First-principles data

We ran HSE06+D3 on a 2D sheet of Zr3S2Se3Te in Cm (2 ML) and found that its cleavage energy is 0.24 J/m2.

When Au8InSn2(1 0 0) surface in C2/m (7.4 Å slab) is calculated with DFT-HSE06 (remark: doubtful: it includes the strain energy of another functional's geometry), the surface energy is 0.48 J/m2.

When the (010) surface of Cs2SnHg2Te4 in C2/m (7.0 Å film) is calculated with WC, the electron affinity is 2.68 eV.

We ran DFT-r2SCAN on Ta2NbCN2(11-20) surface in P3m1 (8.9 Å slab) and found that its mean distance to the nearest neighbour is 2.133 Å, its distance between the film's outermost nuclei is 7.312 Å and its shortest distance between two atoms is 2.001 Å.

When a neutral Sb monovacancy (VSb) in Ga4PAs2Sb in P-4m2 (32 atoms/cell) is calculated with WC, the computed gap between filled and empty levels is 0.000 eV.

We ran DFT-HSE06 on the (110) surface of TiVMoCo in F-43m (6.3 Å film) and found that its work function is 4.61 eV.

When Ga5N2P3(1 0 0) surface in Imm2 (3.6 Å slab) is calculated with DFT-r2SCAN, the surface energy is 0.62 J/m2.

When ScZr2Co(1 0 0) surface in Pnma (15.4 Å slab) is calculated with MACE-MPA-0 (machine-learned potential), the surface energy is 1.68 J/m2.